First-principles data

We ran r2SCAN+rVV10 on one He atom in a-InGaZnO4 (diffusion bottleneck of a single cell, in an Ga2Zn2O4 ring, centered 1.26 Å from the closest atom of the guest-free glass, closest contact d(He–O) = 2.07 Å) (remark: a learned potential made the glass; bonds of the glass change; the energy may include a settling of the glass) and found that its site-to-site jump distance across the barrier is 3.3 Å, its maximum net displacement of a glass atom in the jump over the barrier is 0.2 Å, its hopping barrier for that one jump from its shallower minimum, using coarser settings is 0.34 eV and its Em of that single hop from its lower-energy site (coarser settings) is 1.09 eV. We ran r2SCAN on O-site P in α-quartz silicon(IV) oxide (#154) (total magnetic moment 1 μB for q = +4 and 0 μB for q = +3, metastable configuration at q = +3) (remark: it has rearranged away from the named sites; one charge is never the lowest (negative U); a lower electronic state was found; an unsure charge correction; such values missed their lab check) and found that its energy released on relaxing charge state +4 from the equilibrium geometry of charge state +3 to its own is 1.14 eV, its Huang–Rhys factor on the q = +4 potential energy surface, starting from the q = +3 structure is 26, its 1D effective phonon energy ħΩ, charge +4, +4/+3 CCD is 34 meV, its energy released on relaxing charge state +3 from the equilibrium geometry of charge state +4 to its own is 1.09 eV, its Huang–Rhys factor on the q = +3 potential energy surface, starting from the q = +4 structure is 28 and its 1D effective phonon energy ħΩ, charge +3, +4/+3 CCD is 30 meV.